Calculated properties

## YbCuSiH (space group P4/nmm)
PBE results
total magnetic moment per atom: 0.0 μB/atom

## OsKO₃ (space group Pm3̄m)
r2SCAN results
largest atomic magnetic moment: 0.98 μB
magnetic polarization J: 0.00 T

## PdLi₂H₂ (space group I4/mmm)
r2SCAN results
ρph(300 K) along the most conductive axis: 7.42 μΩ cm
ρ_max/ρ_min over crystal directions: 18.30
ρph(77 K) from Ziman's formula with r2SCAN: 0.79 μΩ cm
r2SCAN phonon-limited TCR at 300 K: 0.56 % per K
Drude momentum relaxation time at T = 300 K calculated with r²SCAN: 42.7 fs
unscreened plasma frequency ωp from the r²SCAN functional: 3.25 eV

## LiMgPdSn-type CoFeMnSi
r2SCAN+rVV10 results
density ρ: 7.69 g cm⁻³
formation energy ΔEcp relative to the most competing phases: 62 meV atom⁻¹
E_coh: 4.88 eV per atom
total density of states (TDOS) at EF: 0.30 per eV per atom

## Ga4AlGeSb4 (space group I-4)
PBEsol, Reuss's bound at 300 K results
Reuss-averaged bulk modulus at 300 K (PBEsol): 51.5 GPa

## CaBa₂Cl₆ (space group Immm)
r2SCAN+rVV10 results
static dielectric constant κ: 9

## Rb3(SeO4)F (space group P-43m)
HSE06 results
computed Eg: 6.0 eV

## chalcopyrite FeAgSe₂ (space group I4̄2d)
r2SCAN+rVV10 results
effective mass of electrons: 1.59 m_0